DFT results

Crystal & Symmetry & Functional & Remark & Result \\
\hline
La2Cu6In & P-3m1 & r2SCAN meta-GGA & - & near-Fermi-level density of states (DOS, window half-width ≈ 0.2 eV) 0.514 states/eV per atom \\
Al$_{2}$Ir$_{2}$FeMnTa$_{2}$ & #115 & PBEsol+SOC & - & near-Fermi-level density of states (DOS, window half-width ≈ 0.2 eV) 0.234 states/eV per atom; largest local spin magnetic moment μ$_{spin}$ 1.182 μ_B; magnitude of the largest atomic orbital magnetic moment 0.013 μ_B \\
Ir$_{6}$CrV & #123 & revTPSS & - & near-Fermi-level density of states (DOS, window half-width ≈ 0.2 eV) 0.698 states/eV per atom; spin polarization ratio near the Fermi energy 36.67 %; largest local spin magnetic moment μ$_{spin}$ 1.903 μ_B \\
Hg$_{2}$CdTe$_{3}$ & #164 & optB88-vdW & doubtful & near-Fermi-level density of states (DOS, window half-width ≈ 0.2 eV) 0.545 states/eV per atom \\